- Sc2Pd9Au [P4/mmm]: r2SCAN R(450 nm) 61 %, R(550 nm) 58 %, R(633 nm) 48 %, R(650 nm) 47 %